Calculated properties

formula	functional	remark	result
interface between Al0.8Er0.2O1.5 and 4H-SiC	dielectric-dependent PBE0	a learned potential made the glass; 4f levels left out	calculated band-gap energy of the gate insulator 6.825 eV
Au5Sn–Ge(111) interface	DFT (r2SCAN)	-	interface energy 0.25 J/m²